Simulation summary

| formula | case | method | remark | result |
|---|---|---|---|---|
| substrate-free ZrO2 film with a thickness of 6 cation layers, cut parallel to the (010) plane of the polar Pca21 crystal | polar axis: c, surface substitution: one O by 2 F, substitutions per face: 1, cell area: 27 Å² | r2SCAN+rVV10 | not checked against measurements | interlayer relaxation between cation layers 1 and 2 relative to the bulk (numbered from the surface, averaged over both faces) -0.7 %; interlayer relaxation between cation layers 2 and 3 relative to the bulk (numbered from the surface, averaged over both faces) 0.2 %; interlayer relaxation between cation layers 3 and 4 relative to the bulk (numbered from the surface, averaged over both faces) -0.7 % |
| a free-standing (111) film of 3 cation layers cut from polar orthorhombic (Pca21) HfO2 | polar axis c, in-plane lattice relaxed, with areas as cut, bare | r2SCAN+rVV10 | this method missed its lab check | percentage change from bulk in the separation of cation layers 1 and 2 (labelled from the positively polarised face) 2.6 %; percentage change from bulk in the separation of cation layers 2 and 3 (labelled from the positively polarised face) 2.6 % |
| a free-standing (001) film of 2 cation layers cut from tetragonal (P42/nmc) Hf0.5Zr0.5O2 | indexed on a 3.6 × 3.6 × 5.2 Å cell, Hf and Zr in alternate planes, with 2 H2O taken up on each face per 26 Å² cell | r2SCAN+rVV10 | not checked against measurements; the film left that phase as it relaxed, and what it became depends on the search | interlayer relaxation between cation layers 1 and 2 relative to the bulk (numbered from the surface, averaged over both faces) -2.0 % |
| free-standing rutile (P42/mnm) TiO2(110) slab with 4 cation layers | 2×1 supercell, 1 NH3 adsorbed on each surface per 38 Å² cell | r2SCAN+rVV10 | not checked against measurements | interlayer relaxation between cation layers 1 and 2 relative to the bulk (numbered from the surface, averaged over both faces) 0.3 %; interlayer relaxation between cation layers 2 and 3 relative to the bulk (numbered from the surface, averaged over both faces) 2.9 % |